Simulation summary

Within HSE06 at r2SCAN's lattice, Mg on Ga's site next to interstitial H in wurtzite GaN (P63mc) (charge 0, Cs symmetry) is found to have a bond length H-N (at the defect) of 1.026 Å and a distance H···N (to the nearest acceptor that the defect's H faces) of 2.249 Å.

A pair made of N incorporated on the O sublattice and a H interstitial (N_{O}–Hᵢ) in quartz (silica) (P3₂21, #154) (C1-symmetric defect with net charge 0) was studied in DFT (r2SCAN), where its bond length H-N (at the defect) equals 1.016 Å, its distance H···O (to the nearest acceptor that the defect's H faces) equals 2.391 Å and its net spin moment equals 0 μB.

Ti on Si's site next to interstitial H in β-Si3N4 (P63/m) (charge 0, Cs symmetry) was studied in RPBE at r2SCAN's lattice, where its bond length H-N (at the defect) equals 1.035 Å.

Within PBEsol at r2SCAN's lattice, a pair made of Ga incorporated on the Al sublattice and a H interstitial (Ga_{Al}–Hᵢ) in aluminum nitride (AlN) (q = +1, point group Cs) (remark: the structure may be metastable in r2SCAN) is found to have a bond length H-N (at the defect) of 1.022 Å and a distance H···N (to the nearest acceptor that the defect's H faces) of 2.501 Å.

A pair made of N incorporated on the Se sublattice and a H interstitial (N_{Se}–Hᵢ) in zinc selenide (ZnSe) (defect charge 0, point group C3v) was studied in PBEsol at r2SCAN's lattice, where its bond length H-N (at the defect, 64-site cell, one k-point) equals 1.036 Å.

A pair made of a vacant B site and a H interstitial (Va_{B}–Hᵢ) in h-boron nitride (P6₃/mmc, #194) (expt. lattice, q = -1, C2v) was studied in hybrid DFT (HSE06), where its bond length H-N (at the defect) equals 1.021 Å and its distance H···N (to the nearest acceptor that the defect's H faces) equals 1.862 Å.

Within DFT (r2SCAN), a pair made of Al incorporated on the Si sublattice and a H interstitial (Al_{Si}–Hᵢ) in orthorhombic disilicon dinitride oxide (Si₂N₂O) (Cmc2₁, #36) (C1-symmetric defect with net charge 0) is found to have a bond length H-N (at the defect) of 1.032 Å, a distance H···O (to the nearest acceptor that the defect's H faces) of 2.432 Å and a net spin moment of 0 μB.

Within hybrid DFT (HSE06), N on Ge's site next to interstitial H in diamond-cubic Ge (Fd-3m) (at the measured lattice, charge 0, C3v symmetry) is found to have a bond length H-N (at the defect, 64-site cell, one k-point) of 1.052 Å.